Relaxed structures from a DFT study of a Ga vacancy near the interface of pseudomorphic Al0.25Ga0.75N on GaN(0001)

They can include metastable forms and reference structures, such as a clean host or a free molecule. Learned potentials proposed many of the starting structures, and made any amorphous part.

A periodic cell (Al20Ga139N160, charge -1, net moment 2 μB), relaxed in r2SCAN:
319
Lattice="12.7344 0 0 0 11.0283 0 0 0 25.7721" pbc="T T T"
N -0.001 1.839 0.715
N 3.183 1.837 0.666
N 6.367 1.84 0.714
N 9.55 1.839 0.67
N 1.589 4.594 0.7
N 4.777 4.594 0.71
N 7.956 4.594 0.715
N 11.142 4.595 0.715
N 3.183 7.354 0.71
N 6.367 7.352 0.669
N 9.549 7.355 0.716
N 12.733 7.353 0.667
N 1.593 10.108 0.714
N 4.773 10.108 0.714
N 7.96 10.109 0.715
N 11.139 10.109 0.716
Ga 1.597 0.922 1.333
Ga 4.769 0.922 1.333
Ga 7.963 0.922 1.336
Ga 11.136 0.922 1.336
Ga 0.002 3.678 1.341
Ga 3.181 3.671 1.327
Ga 6.365 3.676 1.345
Ga 9.549 3.671 1.336
Ga 1.586 6.434 1.327
Ga 4.778 6.435 1.331
Ga 7.952 6.436 1.336
Ga 11.147 6.437 1.335
Ga -0.001 9.184 1.334
Ga 3.183 9.189 1.345
Ga 6.366 9.184 1.335
Ga 9.549 9.191 1.348
N 1.593 0.92 3.292
N 4.772 0.92 3.292
N 7.96 0.92 3.294
N 11.139 0.92 3.294
N -0.001 3.676 3.297
N 3.182 3.674 3.288
N 6.366 3.676 3.3
N 9.55 3.674 3.294
N 1.589 6.434 3.288
N 4.776 6.434 3.291
N 7.956 6.434 3.294
N 11.143 6.434 3.293
N -0.001 9.188 3.293
N 3.183 9.19 3.299
N 6.366 9.188 3.293
N 9.55 9.19 3.302
Ga 0 1.838 3.928
Ga 3.183 1.839 3.93
Ga 6.366 1.837 3.929
Ga 9.55 1.838 3.934
Ga 1.592 4.596 3.926
Ga 4.773 4.595 3.927
Ga 7.958 4.595 3.93
Ga 11.142 4.595 3.928
Ga 0 7.352 3.931
Ga 3.182 7.35 3.926
Ga 6.365 7.352 3.932
Ga 9.55 7.351 3.93
Ga 1.59 10.11 3.928
Ga 4.775 10.11 3.928
Ga 7.957 10.11 3.93
Ga 11.143 10.11 3.93
N -0.001 1.838 5.884
N 3.183 1.838 5.885
N 6.366 1.838 5.885
N 9.55 1.838 5.888
N 1.591 4.595 5.883
N 4.774 4.595 5.883
N 7.958 4.595 5.885
N 11.142 4.595 5.884
N -0.001 7.352 5.885
N 3.183 7.351 5.883
N 6.366 7.352 5.886
N 9.55 7.352 5.885
N 1.591 10.109 5.884
N 4.775 10.109 5.884
N 7.958 10.109 5.886
N 11.142 10.109 5.885
Ga 1.591 0.919 6.522
Ga 4.774 0.919 6.523
Ga 7.957 0.919 6.524
Ga 11.142 0.919 6.524
Ga -0.001 3.676 6.522
Ga 3.183 3.676 6.522
Ga 6.366 3.676 6.523
Ga 9.55 3.677 6.524
Ga 1.591 6.433 6.522
Ga 4.774 6.433 6.522
Ga 7.958 6.433 6.524
Ga 11.142 6.433 6.523
Ga -0.001 9.19 6.523
Ga 3.183 9.19 6.522
Ga 6.366 9.191 6.524
Ga 9.55 9.19 6.524
N 1.591 0.919 8.475
N 4.775 0.918 8.475
N 7.957 0.919 8.477
N 11.142 0.919 8.476
N -0.001 3.676 8.477
N 3.183 3.676 8.474
N 6.366 3.676 8.478
N 9.55 3.676 8.476
N 1.591 6.433 8.474
N 4.774 6.433 8.475
N 7.958 6.433 8.476
N 11.141 6.433 8.476
N -0.001 9.19 8.475
N 3.183 9.19 8.476
N 6.366 9.19 8.476
N 9.549 9.19 8.479
Ga -0.001 1.837 9.118
Ga 3.183 1.838 9.115
Ga 6.366 1.837 9.118
Ga 9.55 1.838 9.116
Ga 1.592 4.596 9.117
Ga 4.773 4.596 9.117
Ga 7.959 4.596 9.118
Ga 11.141 4.595 9.118
Ga 0 7.352 9.115
Ga 3.183 7.351 9.117
Ga 6.366 7.352 9.116
Ga 9.55 7.351 9.118
Ga 1.59 10.109 9.117
Ga 4.775 10.11 9.118
Ga 7.957 10.11 9.119
Ga 11.143 10.11 9.118
N -0.001 1.835 11.07
N 3.183 1.837 11.063
N 6.366 1.835 11.07
N 9.55 1.838 11.065
N 1.594 4.596 11.067
N 4.772 4.596 11.068
N 7.96 4.596 11.07
N 11.14 4.596 11.07
N 3.183 7.349 11.067
N 0 7.352 11.062
N 6.366 7.352 11.064
N 9.549 7.35 11.069
N 1.589 10.109 11.067
N 4.777 10.11 11.069
N 7.955 10.111 11.071
N 11.144 10.11 11.07
Ga 1.594 0.918 11.714
Ga 4.772 0.919 11.716
Ga 7.959 0.921 11.717
Ga 11.14 0.919 11.715
Ga 0.001 3.677 11.705
Ga 3.182 3.674 11.716
Ga 6.365 3.676 11.706
Ga 9.549 3.674 11.715
Ga 1.59 6.433 11.716
Ga 4.775 6.433 11.716
Ga 7.956 6.434 11.716
Ga 11.144 6.435 11.713
Ga 0 9.188 11.716
Ga 3.182 9.189 11.705
Ga 6.365 9.188 11.716
Ga 9.55 9.19 11.705
N 0.002 3.677 13.646
N 6.366 3.675 13.646
N 3.182 9.189 13.645
N 9.549 9.191 13.647
N 1.623 0.933 13.665
N 4.744 0.936 13.669
N 7.989 0.938 13.672
N 11.109 0.936 13.669
N 3.183 3.639 13.665
N 9.549 3.64 13.668
N 1.56 6.45 13.665
N 4.806 6.451 13.666
N 7.927 6.451 13.67
N 11.172 6.453 13.665
N -0.001 9.154 13.668
N 6.366 9.154 13.67
Ga 0.003 1.836 14.288
Al 3.182 1.839 14.284
Ga 6.363 1.84 14.298
Al 9.551 1.839 14.282
Ga 1.597 4.598 14.305
Ga 4.771 4.594 14.301
Ga 7.955 4.594 14.295
Ga 11.143 4.597 14.287
Al 0.002 7.35 14.283
Ga 3.181 7.349 14.301
Al 6.363 7.351 14.281
Ga 9.55 7.353 14.294
Ga 1.592 10.106 14.299
Ga 4.771 10.108 14.297
Ga 7.957 10.11 14.295
Ga 11.143 10.108 14.296
N 3.18 1.831 16.163
N 9.552 1.842 16.173
N 0.004 1.869 16.235
N 6.364 1.875 16.249
N 1.566 4.578 16.246
N 4.806 4.58 16.238
N 7.928 4.578 16.245
N 11.172 4.583 16.235
N 3.186 7.383 16.239
N 6.368 7.353 16.169
N 9.548 7.391 16.245
N 12.728 7.35 16.162
N 1.621 10.083 16.248
N 4.743 10.089 16.245
N 7.988 10.095 16.247
N 11.11 10.094 16.246
Al 0.015 3.683 16.822
Al 9.55 9.194 16.848
Ga 1.605 0.919 16.855
Ga 4.758 0.924 16.864
Ga 7.963 0.928 16.856
Ga 11.142 0.926 16.855
Ga 3.173 3.67 16.916
Al 6.358 3.681 16.857
Ga 9.555 3.676 16.855
Ga 1.583 6.423 16.919
Ga 4.774 6.432 16.857
Ga 7.95 6.438 16.854
Ga 11.154 6.442 16.852
Ga 0 9.171 16.863
Al 3.183 9.177 16.858
Ga 6.363 9.181 16.854
N 12.553 3.572 18.682
N 6.391 3.683 18.743
N 3.201 9.197 18.744
N 9.543 9.197 18.739
N 1.631 0.92 18.81
N 4.763 0.903 18.816
N 7.996 0.943 18.812
N 11.105 0.942 18.811
N 3.318 3.536 18.782
N 9.552 3.65 18.812
N 4.814 6.452 18.809
N 7.927 6.457 18.81
N 11.163 6.469 18.809
N 1.537 6.609 18.785
N 6.378 9.143 18.81
N 12.706 9.181 18.816
Ga 0.027 1.821 19.425
Al 3.195 1.836 19.406
Al 9.554 1.85 19.41
Ga 6.359 1.853 19.404
Ga 4.743 4.582 19.399
Ga 7.951 4.598 19.412
Ga 11.147 4.629 19.428
Ga 3.155 7.325 19.399
Al 6.361 7.345 19.41
Al 0.008 7.36 19.407
Ga 9.546 7.367 19.411
Ga 1.602 10.086 19.404
Ga 4.777 10.091 19.413
Ga 7.961 10.111 19.41
Ga 11.127 10.116 19.413
N 3.189 1.818 21.307
N 9.55 1.843 21.303
N 6.369 7.351 21.304
N 12.719 7.365 21.308
N 6.369 1.878 21.372
N 12.733 1.864 21.378
N 4.82 4.58 21.372
N 7.928 4.58 21.375
N 11.165 4.584 21.379
N 3.192 7.396 21.373
N 9.547 7.394 21.375
N 1.624 10.086 21.373
N 4.749 10.085 21.379
N 7.991 10.093 21.373
N 11.101 10.094 21.377
N 1.557 4.575 21.587
Ga 3.208 3.654 21.932
Ga 1.585 6.464 21.933
Ga 1.604 0.917 21.972
Ga 4.774 0.916 21.969
Ga 7.963 0.925 21.968
Ga 11.13 0.92 21.973
Al 6.367 3.679 21.968
Ga 9.543 3.672 21.973
Al 12.702 3.657 21.967
Ga 4.778 6.434 21.965
Ga 7.951 6.439 21.973
Ga 11.148 6.445 21.976
Al 3.186 9.188 21.968
Ga 6.368 9.179 21.972
Al 9.547 9.192 21.975
Ga 12.73 9.189 21.97
N 1.626 0.938 23.935
N 4.744 0.936 23.933
N 7.994 0.939 23.932
N 11.104 0.939 23.935
N 3.19 3.63 23.924
N 9.548 3.636 23.934
N 6.369 3.676 23.868
N 12.721 3.669 23.872
N 1.555 6.463 23.925
N 4.811 6.454 23.932
N 7.923 6.454 23.935
N 11.174 6.455 23.937
N 6.369 9.149 23.935
N 3.184 9.192 23.869
N 9.548 9.191 23.872
N 12.731 9.154 23.934
Ga 0 1.838 24.531
Al 3.185 1.837 24.533
Ga 6.367 1.843 24.528
Al 9.549 1.839 24.54
Ga 1.59 4.595 24.503
Ga 4.778 4.592 24.522
Ga 7.953 4.593 24.53
Ga 11.141 4.596 24.532
Al 0 7.354 24.535
Ga 3.182 7.356 24.522
Al 6.365 7.351 24.539
Ga 9.548 7.357 24.532
Ga 1.595 10.106 24.528
Ga 4.772 10.106 24.528
Ga 7.961 10.108 24.53
Ga 11.137 10.107 24.531

A periodic cell (Al20Ga139N160, charge +2, net moment 1 μB), relaxed in r2SCAN:
319
Lattice="12.7344 0 0 0 11.0283 0 0 0 25.7721" pbc="T T T"
N 12.731 7.333 0.642
N 3.171 1.829 0.656
N 6.353 1.827 0.707
N 9.537 1.824 0.671
N 12.722 1.829 0.703
N 1.577 4.579 0.679
N 4.76 4.58 0.697
N 7.942 4.583 0.713
N 11.134 4.58 0.702
N 3.163 7.335 0.684
N 6.352 7.339 0.659
N 9.539 7.341 0.711
N 1.582 10.093 0.706
N 4.758 10.094 0.703
N 7.948 10.095 0.711
N 11.132 10.092 0.713
Ga 1.584 0.909 1.342
Ga 4.758 0.908 1.343
Ga 7.95 0.909 1.348
Ga 11.125 0.908 1.346
Ga 3.169 3.658 1.34
Ga 9.538 3.657 1.346
Ga 1.574 6.419 1.339
Ga 4.765 6.425 1.337
Ga 7.94 6.425 1.347
Ga 11.139 6.424 1.339
Ga 3.171 9.173 1.35
Ga 6.354 9.172 1.343
Ga 12.725 9.166 1.341
Ga 6.354 3.662 1.356
Ga 12.722 3.663 1.352
Ga 9.538 9.178 1.36
N 1.587 0.912 3.288
N 4.765 0.912 3.289
N 7.953 0.913 3.295
N 11.135 0.912 3.293
N 3.174 3.667 3.285
N 6.358 3.669 3.298
N 9.545 3.668 3.292
N 12.729 3.669 3.294
N 1.583 6.424 3.284
N 4.768 6.427 3.285
N 7.95 6.428 3.293
N 11.14 6.427 3.287
N 3.176 9.179 3.293
N 6.359 9.181 3.291
N 9.544 9.183 3.302
N 12.728 9.177 3.289
Ga 3.176 1.831 3.937
Ga 6.359 1.83 3.937
Ga 9.545 1.831 3.94
Ga 12.728 1.83 3.936
Ga 1.586 4.588 3.937
Ga 4.766 4.589 3.935
Ga 7.953 4.589 3.936
Ga 11.136 4.59 3.936
Ga 3.176 7.343 3.935
Ga 6.359 7.345 3.938
Ga 9.546 7.344 3.936
Ga 12.729 7.344 3.939
Ga 1.585 10.101 3.934
Ga 4.768 10.102 3.934
Ga 7.951 10.103 3.938
Ga 11.139 10.102 3.937
N -0.001 1.837 5.887
N 3.181 1.837 5.887
N 6.366 1.836 5.888
N 9.551 1.837 5.89
N 1.591 4.594 5.887
N 4.773 4.594 5.886
N 7.959 4.593 5.888
N 11.142 4.594 5.887
N 3.181 7.35 5.886
N 6.365 7.35 5.888
N 9.551 7.35 5.888
N 0 7.35 5.889
N 1.59 10.108 5.886
N 4.773 10.108 5.886
N 7.958 10.108 5.889
N 11.143 10.108 5.889
Ga 1.59 0.918 6.526
Ga 4.774 0.918 6.525
Ga 7.959 0.918 6.527
Ga 11.143 0.918 6.528
Ga -0.001 3.675 6.528
Ga 3.182 3.675 6.527
Ga 6.366 3.675 6.525
Ga 9.551 3.675 6.527
Ga 1.591 6.432 6.529
Ga 4.774 6.432 6.526
Ga 7.959 6.432 6.526
Ga 11.142 6.431 6.529
Ga -0.001 9.189 6.528
Ga 3.182 9.189 6.526
Ga 6.366 9.19 6.525
Ga 9.551 9.189 6.527
N 1.595 0.924 8.482
N 4.779 0.924 8.479
N 7.965 0.924 8.482
N 11.148 0.924 8.483
N 0.005 3.681 8.486
N 3.187 3.681 8.482
N 6.372 3.681 8.482
N 9.557 3.681 8.483
N 1.595 6.437 8.485
N 4.778 6.438 8.481
N 7.965 6.437 8.481
N 11.148 6.437 8.485
N 0.004 9.194 8.485
N 3.186 9.195 8.484
N 6.372 9.195 8.479
N 9.557 9.194 8.485
Ga 0.005 1.843 9.118
Ga 3.187 1.842 9.114
Ga 6.373 1.841 9.113
Ga 9.557 1.844 9.117
Ga 1.597 4.6 9.118
Ga 4.78 4.6 9.113
Ga 7.967 4.6 9.116
Ga 11.147 4.6 9.12
Ga 0.004 7.357 9.118
Ga 3.188 7.356 9.115
Ga 6.373 7.357 9.11
Ga 9.557 7.356 9.117
Ga 1.594 10.116 9.117
Ga 4.782 10.115 9.112
Ga 7.963 10.115 9.114
Ga 11.148 10.117 9.119
N 3.191 1.848 11.072
N 6.378 1.844 11.072
N 9.564 1.85 11.077
N 0.009 1.85 11.081
N 1.603 4.607 11.082
N 4.784 4.604 11.073
N 7.976 4.605 11.076
N 11.154 4.606 11.083
N 0.009 7.362 11.081
N 3.192 7.36 11.079
N 6.379 7.362 11.066
N 9.564 7.359 11.08
N 1.597 10.125 11.08
N 4.787 10.121 11.071
N 7.968 10.121 11.074
N 11.155 10.126 11.082
Ga 1.6 0.935 11.713
Ga 4.785 0.931 11.703
Ga 7.971 0.931 11.706
Ga 11.155 0.935 11.716
Ga 0.012 3.687 11.705
Ga 3.195 3.684 11.705
Ga 6.38 3.684 11.692
Ga 9.565 3.686 11.715
Ga 1.6 6.444 11.707
Ga 4.791 6.443 11.697
Ga 7.969 6.443 11.703
Ga 11.153 6.441 11.714
Ga 0.008 9.202 11.708
Ga 3.193 9.206 11.689
Ga 6.378 9.199 11.701
Ga 9.561 9.202 11.695
N 6.387 3.689 13.644
N 3.195 9.213 13.647
N 1.627 0.96 13.685
N 4.758 0.953 13.667
N 8.007 0.953 13.672
N 11.136 0.962 13.692
N 0.022 3.697 13.669
N 3.198 3.656 13.675
N 9.577 3.659 13.688
N 1.577 6.467 13.691
N 4.824 6.465 13.666
N 7.945 6.464 13.67
N 11.189 6.459 13.693
N 0.011 9.171 13.682
N 6.381 9.17 13.667
N 9.566 9.207 13.651
Ga 3.213 7.376 14.244
Ga 0.018 1.87 14.313
Al 3.2 1.852 14.271
Ga 6.382 1.852 14.277
Al 9.565 1.853 14.274
Ga 1.619 4.604 14.28
Ga 4.796 4.605 14.275
Ga 7.975 4.609 14.277
Ga 11.169 4.604 14.306
Al 0.01 7.372 14.258
Al 6.386 7.368 14.258
Ga 9.561 7.37 14.275
Ga 1.603 10.132 14.275
Ga 4.794 10.129 14.272
Ga 7.971 10.126 14.275
Ga 11.153 10.132 14.28
N 3.196 1.851 16.161
N 6.382 1.886 16.24
N 9.567 1.855 16.175
N 4.835 4.594 16.227
N 7.956 4.59 16.242
N 0.014 7.377 16.191
N 3.219 7.418 16.237
N 6.388 7.368 16.158
N 9.569 7.407 16.244
N 1.632 10.117 16.244
N 4.761 10.107 16.235
N 8.002 10.107 16.239
N 11.126 10.124 16.25
N 0.026 1.942 16.312
N 1.606 4.62 16.282
N 11.224 4.586 16.302
Ga 1.628 6.476 16.706
Ga 4.782 0.94 16.836
Ga 7.974 0.936 16.837
Ga 1.622 0.95 16.845
Ga 11.154 0.958 16.847
Al 6.387 3.687 16.832
Ga 9.569 3.68 16.837
Ga 4.816 6.437 16.813
Ga 7.967 6.448 16.827
Ga 11.148 6.452 16.831
Ga 0.01 9.226 16.827
Al 3.199 9.226 16.816
Ga 6.381 9.197 16.829
Al 9.56 9.214 16.829
Al 0.078 3.744 16.909
Ga 3.229 3.676 16.895
N 6.399 3.682 18.727
N 3.18 9.206 18.715
N 9.556 9.208 18.728
N 1.629 0.943 18.811
N 4.759 0.909 18.8
N 8.002 0.945 18.8
N 11.131 0.981 18.813
N 3.293 3.564 18.77
N 9.574 3.643 18.803
N 4.812 6.447 18.779
N 7.931 6.454 18.793
N 11.169 6.46 18.799
N 6.377 9.143 18.793
N 12.73 9.185 18.793
N 0.141 3.789 18.963
Al 3.205 1.848 19.375
Ga 6.367 1.85 19.389
Al 9.548 1.844 19.413
Ga 4.756 4.564 19.362
Ga 7.951 4.596 19.399
Ga 3.267 7.406 19.37
Al 6.377 7.35 19.394
Ga 9.516 7.387 19.404
Al 12.591 7.455 19.429
Ga 1.604 10.118 19.406
Ga 4.797 10.107 19.396
Ga 7.959 10.117 19.4
Ga 11.116 10.144 19.406
Ga 0.032 1.808 19.469
Ga 11.07 4.639 19.463
N 1.08 4.63 19.641
N 1.162 4.561 20.937
N 3.158 1.803 21.281
N 9.529 1.824 21.3
N 4.803 4.572 21.341
N 6.349 7.338 21.282
N 12.703 7.346 21.269
N 3.155 7.352 21.305
N 12.699 1.806 21.396
N 6.347 1.864 21.356
N 7.902 4.573 21.356
N 11.088 4.572 21.385
N 9.529 7.383 21.357
N 1.611 10.072 21.357
N 4.726 10.058 21.352
N 7.974 10.078 21.358
N 11.088 10.067 21.358
Ga 1.554 6.447 21.888
Ga 1.583 0.891 21.995
Ga 4.777 0.876 21.969
Ga 7.942 0.905 21.974
Ga 11.085 0.879 21.996
Ga 3.37 3.531 21.99
Ga 9.482 3.643 21.996
Al 12.572 3.576 21.961
Al 6.373 3.659 21.966
Ga 4.779 6.421 21.962
Ga 7.932 6.427 21.976
Ga 11.102 6.429 21.993
Al 3.165 9.177 21.962
Ga 6.359 9.164 21.972
Al 9.525 9.178 21.977
Ga 12.716 9.193 21.98
N 12.716 3.658 23.82
N 1.535 6.405 23.831
N 3.164 9.161 23.843
N 1.61 0.915 23.93
N 4.721 0.919 23.915
N 7.974 0.924 23.924
N 11.085 0.918 23.936
N 3.156 3.62 23.881
N 9.527 3.617 23.935
N 6.346 3.661 23.853
N 4.792 6.44 23.904
N 7.907 6.439 23.922
N 11.157 6.439 23.923
N 6.351 9.135 23.919
N 12.72 9.128 23.916
N 9.534 9.176 23.861
Al 3.165 1.804 24.546
Ga 6.351 1.826 24.538
Ga 12.715 1.817 24.537
Ga 1.558 4.57 24.514
Ga 4.774 4.589 24.536
Ga 7.933 4.582 24.546
Ga 11.121 4.579 24.536
Ga 3.163 7.33 24.514
Al 6.353 7.342 24.542
Ga 9.528 7.348 24.544
Al 12.719 7.329 24.524
Ga 1.582 10.08 24.541
Ga 4.755 10.083 24.534
Ga 7.946 10.094 24.54
Ga 11.119 10.084 24.548
Al 9.528 1.819 24.557

A periodic cell (Al20Ga139N160, net moment 1 μB), relaxed in r2SCAN:
319
Lattice="12.7344 0 0 0 11.0283 0 0 0 25.7721" pbc="T T T"
N 3.162 1.833 0.632
N 6.341 7.336 0.649
N 12.719 7.334 0.646
N 6.345 1.826 0.699
N 9.529 1.822 0.669
N 12.713 1.825 0.704
N 1.566 4.578 0.685
N 4.744 4.578 0.668
N 7.93 4.581 0.706
N 11.121 4.58 0.705
N 3.156 7.335 0.68
N 9.529 7.34 0.706
N 1.575 10.091 0.697
N 4.749 10.093 0.692
N 7.94 10.094 0.706
N 11.123 10.09 0.709
Ga 1.582 0.909 1.319
Ga 4.745 0.91 1.317
Ga 7.939 0.908 1.334
Ga 11.117 0.906 1.335
Ga 3.161 3.658 1.32
Ga 6.335 3.665 1.33
Ga 9.525 3.657 1.333
Ga 12.713 3.662 1.34
Ga 1.567 6.419 1.324
Ga 4.754 6.418 1.313
Ga 7.929 6.424 1.329
Ga 11.129 6.424 1.329
Ga 3.164 9.171 1.333
Ga 6.343 9.17 1.324
Ga 9.53 9.176 1.346
Ga 12.719 9.167 1.329
N 1.582 0.912 3.278
N 4.758 0.913 3.276
N 7.946 0.913 3.289
N 11.129 0.912 3.289
N 3.169 3.667 3.277
N 6.349 3.67 3.285
N 9.537 3.667 3.288
N 12.722 3.669 3.291
N 1.577 6.425 3.28
N 4.762 6.425 3.273
N 7.943 6.428 3.286
N 11.133 6.428 3.285
N 3.171 9.18 3.286
N 6.353 9.18 3.282
N 9.538 9.183 3.297
N 12.723 9.179 3.285
Ga 3.171 1.831 3.925
Ga 6.352 1.831 3.922
Ga 9.539 1.831 3.932
Ga 12.724 1.83 3.925
Ga 1.58 4.588 3.925
Ga 4.76 4.589 3.922
Ga 7.944 4.589 3.924
Ga 11.13 4.589 3.927
Ga 3.172 7.343 3.922
Ga 6.352 7.345 3.925
Ga 9.539 7.344 3.928
Ga 12.724 7.345 3.93
Ga 1.581 10.103 3.922
Ga 4.763 10.103 3.92
Ga 7.945 10.102 3.927
Ga 11.133 10.102 3.928
N 3.179 1.838 5.88
N 6.362 1.838 5.879
N 9.548 1.838 5.886
N 12.731 1.838 5.881
N 1.588 4.595 5.88
N 4.77 4.595 5.878
N 7.955 4.594 5.881
N 11.139 4.595 5.883
N 3.179 7.351 5.878
N 6.362 7.351 5.88
N 9.548 7.351 5.883
N 12.731 7.352 5.884
N 1.587 10.11 5.879
N 4.771 10.11 5.878
N 7.955 10.109 5.883
N 11.14 10.109 5.884
Ga 1.588 0.92 6.523
Ga 4.771 0.92 6.52
Ga 7.955 0.92 6.521
Ga 11.141 0.919 6.525
Ga 3.18 3.677 6.521
Ga 6.363 3.677 6.52
Ga 9.548 3.677 6.524
Ga 12.731 3.676 6.524
Ga 1.589 6.433 6.523
Ga 4.771 6.433 6.52
Ga 7.956 6.433 6.521
Ga 11.14 6.433 6.525
Ga 3.18 9.191 6.519
Ga 6.363 9.191 6.519
Ga 9.549 9.19 6.524
Ga 12.732 9.191 6.524
N 1.595 0.927 8.479
N 4.779 0.927 8.475
N 7.966 0.927 8.477
N 11.15 0.927 8.481
N 0.005 3.684 8.481
N 3.187 3.683 8.476
N 6.373 3.684 8.478
N 9.559 3.683 8.48
N 1.596 6.439 8.477
N 4.779 6.439 8.475
N 7.967 6.44 8.477
N 11.149 6.438 8.481
N 0.005 9.197 8.48
N 3.187 9.198 8.477
N 6.373 9.198 8.473
N 9.558 9.197 8.482
Ga 0.006 1.847 9.125
Ga 3.188 1.847 9.118
Ga 6.373 1.844 9.115
Ga 9.559 1.846 9.121
Ga 1.599 4.603 9.121
Ga 4.779 4.602 9.117
Ga 7.968 4.602 9.118
Ga 11.151 4.603 9.127
Ga 0.006 7.359 9.121
Ga 3.188 7.358 9.116
Ga 6.374 7.359 9.111
Ga 9.56 7.357 9.122
Ga 1.596 10.119 9.12
Ga 4.782 10.118 9.113
Ga 7.965 10.117 9.116
Ga 11.151 10.119 9.123
N 6.383 1.848 11.069
N 0.014 1.858 11.083
N 3.194 1.855 11.072
N 9.57 1.853 11.077
N 1.608 4.612 11.076
N 4.785 4.607 11.073
N 7.981 4.607 11.075
N 11.161 4.61 11.086
N 0.014 7.365 11.075
N 3.196 7.364 11.071
N 6.383 7.364 11.063
N 9.572 7.362 11.08
N 1.6 10.128 11.077
N 4.791 10.125 11.067
N 7.973 10.124 11.072
N 11.162 10.129 11.082
Ga 1.603 0.939 11.725
Ga 4.787 0.936 11.71
Ga 7.977 0.935 11.714
Ga 11.162 0.939 11.729
Ga 0.023 3.696 11.727
Ga 3.194 3.692 11.726
Ga 6.383 3.689 11.7
Ga 9.572 3.69 11.726
Ga 1.606 6.447 11.722
Ga 4.792 6.448 11.71
Ga 7.974 6.447 11.712
Ga 11.164 6.445 11.732
Ga 0.015 9.2 11.723
Ga 3.197 9.206 11.699
Ga 6.382 9.202 11.707
Ga 9.568 9.205 11.705
N 6.394 3.693 13.643
N 3.201 9.215 13.643
N 1.633 0.965 13.687
N 4.763 0.96 13.666
N 8.016 0.957 13.674
N 11.147 0.967 13.697
N 0.04 3.71 13.682
N 3.196 3.668 13.686
N 9.587 3.662 13.692
N 1.586 6.472 13.679
N 4.829 6.471 13.663
N 7.954 6.468 13.67
N 11.204 6.464 13.701
N 0.02 9.168 13.686
N 6.389 9.173 13.665
N 9.576 9.211 13.654
Ga 0.029 1.884 14.337
Al 3.203 1.863 14.285
Ga 6.387 1.857 14.289
Al 9.576 1.857 14.288
Ga 4.799 4.613 14.291
Ga 7.983 4.612 14.29
Ga 11.184 4.607 14.332
Al 0.038 7.366 14.304
Ga 3.206 7.374 14.286
Al 6.39 7.37 14.268
Ga 9.575 7.371 14.292
Ga 1.612 10.134 14.291
Ga 4.796 10.131 14.281
Ga 7.979 10.127 14.287
Ga 11.167 10.133 14.298
Ga 1.626 4.639 14.355
N 3.203 1.854 16.163
N 6.392 1.89 16.241
N 9.579 1.856 16.183
N 4.845 4.598 16.228
N 7.966 4.593 16.245
N 0.043 7.37 16.207
N 3.229 7.429 16.228
N 6.401 7.369 16.159
N 9.58 7.407 16.25
N 1.64 10.12 16.245
N 4.774 10.115 16.231
N 8.013 10.109 16.242
N 0.037 1.955 16.325
N 11.236 4.585 16.313
N 1.616 4.663 16.331
N 11.138 10.128 16.257
Ga 4.787 0.944 16.85
Ga 7.984 0.938 16.85
Al 6.392 3.693 16.844
Ga 4.811 6.448 16.827
Ga 7.976 6.451 16.844
Ga 11.177 6.459 16.849
Ga 0.023 9.209 16.849
Al 3.214 9.224 16.828
Ga 6.387 9.197 16.839
Al 9.573 9.214 16.842
Ga 1.631 0.95 16.861
Ga 11.17 0.961 16.869
Ga 3.228 3.687 16.922
Ga 9.582 3.684 16.858
Al 0.102 3.763 16.962
Ga 1.663 6.523 17.014
N 6.415 3.68 18.73
N 3.196 9.203 18.715
N 9.566 9.204 18.734
N 1.639 0.928 18.813
N 4.778 0.89 18.801
N 8.012 0.939 18.806
N 11.147 0.973 18.829
N 3.329 3.539 18.78
N 9.577 3.638 18.816
N 4.792 6.454 18.779
N 7.936 6.456 18.803
N 11.192 6.453 18.807
N 6.387 9.138 18.794
N 0.005 9.152 18.807
N 0.127 3.774 19.015
Ga 3.079 7.313 19.266
Al 3.219 1.833 19.377
Ga 6.368 1.848 19.391
Al 9.561 1.838 19.42
Ga 4.76 4.572 19.363
Ga 7.958 4.594 19.407
Al 0.005 7.348 19.384
Al 6.352 7.343 19.391
Ga 9.548 7.376 19.404
Ga 1.616 10.098 19.396
Ga 4.785 10.079 19.397
Ga 7.965 10.107 19.402
Ga 11.146 10.118 19.41
Ga 0.059 1.825 19.479
Ga 11.101 4.626 19.465
N 0.984 4.732 19.727
N 1.328 4.496 21.128
N 3.157 1.784 21.275
N 9.527 1.819 21.308
N 4.766 4.561 21.338
N 3.119 7.335 21.274
N 6.34 7.333 21.281
N 12.711 7.327 21.26
N 12.698 1.812 21.412
N 6.343 1.858 21.357
N 7.886 4.563 21.365
N 11.096 4.56 21.4
N 9.527 7.375 21.361
N 1.605 10.061 21.354
N 4.721 10.053 21.357
N 7.972 10.074 21.362
N 11.088 10.06 21.365
Ga 3.132 3.628 21.816
Ga 1.54 6.393 21.899
Ga 4.739 6.416 21.915
Al 3.156 9.144 21.928
Ga 1.586 0.882 21.976
Ga 4.75 0.891 21.952
Ga 7.934 0.905 21.966
Ga 11.093 0.877 21.988
Ga 9.483 3.645 21.99
Al 12.607 3.597 21.982
Al 6.322 3.659 21.952
Ga 7.921 6.421 21.962
Ga 11.116 6.424 21.972
Ga 6.347 9.16 21.96
Al 9.525 9.171 21.969
Ga 12.719 9.162 21.956
N 3.119 3.625 23.819
N 6.329 3.658 23.848
N 3.156 9.155 23.829
N 1.6 0.909 23.925
N 4.712 0.919 23.91
N 7.965 0.921 23.924
N 11.075 0.913 23.938
N 9.512 3.615 23.939
N 12.694 3.651 23.853
N 1.523 6.409 23.861
N 4.776 6.439 23.884
N 7.896 6.436 23.919
N 11.149 6.438 23.922
N 6.343 9.132 23.917
N 12.711 9.123 23.912
N 9.525 9.172 23.861
Al 3.153 1.829 24.498
Ga 6.336 1.825 24.518
Al 9.518 1.816 24.546
Ga 12.708 1.811 24.527
Ga 1.555 4.565 24.506
Ga 4.727 4.574 24.473
Ga 7.913 4.577 24.527
Ga 11.108 4.577 24.529
Ga 3.152 7.326 24.496
Al 6.334 7.333 24.52
Ga 9.52 7.341 24.528
Al 12.712 7.326 24.519
Ga 1.577 10.076 24.516
Ga 4.741 10.084 24.508
Ga 7.935 10.089 24.526
Ga 11.115 10.079 24.531
